Simulation summary

TaAu5 in Amm2, no. 38 by HISS => electronic density of states near the Fermi level (within about 0.4 eV) 0.390 states/eV per atom
Sc5O2 in P-1, no. 2 by MS-B86bl => electronic density of states near the Fermi level (within about 0.4 eV) 0.996 states/eV per atom
CaPtGe in P31m, no. 157 by PBEsol => electronic density of states near the Fermi level (within about 0.4 eV) 0.444 states/eV per atom
V2Ru in I4/mmm, no. 139, neutral ruthenium vacancy defect (Va_Ru), 27-atom host supercell by mBEEF => electronic density of states near the Fermi level (within about 0.4 eV) 0.810 states/eV per atom
Pd6NiAu2Sn6 in P3m1, no. 156 by PBEsol => electronic density of states near the Fermi level (within about 0.4 eV) 0.399 states/eV per atom
Sn3Te2S2 in P-1, Bi substituting for Te, 1 in 10 by HSE06 => electronic density of states near the Fermi level (within about 0.4 eV) 0.295 states/eV per atom
Ti7Al in Fm-3m, no. 225 by SCAN => electronic density of states near the Fermi level (within about 0.4 eV) 1.398 states/eV per atom
Ca2Au3Bi in P6/mmm, no. 191 by r2SCAN (remark: doubtful) => electronic density of states near the Fermi level (within about 0.4 eV) 0.335 states/eV per atom
NbSnS2Se2 in P-3m1, no. 164, neutral sulfur interstitial (S_i), 24-atom host supercell by r2SCAN+D3(BJ) => electronic density of states near the Fermi level (within about 0.4 eV) 0.237 states/eV per atom
Bi5S8 in F-43m, no. 216, phosphorus on the sulfur site (P_S) (3-fold site), 1 of 16 replaced by r2SCAN+rVV10 (remark: doubtful: the cells may differ in a second way, such as a distortion that only some of them made, so their differences needn't come from the stated change) => electronic density of states near the Fermi level (within about 0.4 eV) 0.299 states/eV per atom
CuGe3As4 in Pmn21, Sb substituting for As (site 1 of 3), 1 in 16 by HISS => electronic density of states near the Fermi level (within about 0.4 eV) 0.119 states/eV per atom
Ti2MoNi in P4/mmm by LDA (VWN) => electronic density of states near the Fermi level (within about 0.4 eV) 0.941 states/eV per atom
MgY2S3 in P-3m1, no. 164, neutral sulfur vacancy defect (Vac_S) (next to 6 Y), 24-atom host supercell by PBEsol => electronic density of states near the Fermi level (within about 0.4 eV) 0.339 states/eV per atom
ordered Hf0.6Ti0.4N in I4/mmm, no. 139, neutral hydrogen interstitial defect (H_i), 50-atom host supercell by r2SCAN+D3(BJ)-ATM => electronic density of states near the Fermi level (within about 0.4 eV) 0.379 states/eV per atom
ZrFe4Al8 in I4/mmm, neutral Zr-on-Fe antisite, 26-atom cell by HSE06 => electronic density of states near the Fermi level (within about 0.4 eV) 0.321 states/eV per atom, spin polarization near the Fermi level -10.05 %, net magnetic moment of the simulation cell (spin only) 12.52 μ_B, largest local magnetic moment (spin contribution) 2.452 μ_B
MgAuIn in P-62m, no. 189, neutral gold on the magnesium site (Au_Mg), 27-atom host supercell by PBEsol => electronic density of states near the Fermi level (within about 0.4 eV) 0.308 states/eV per atom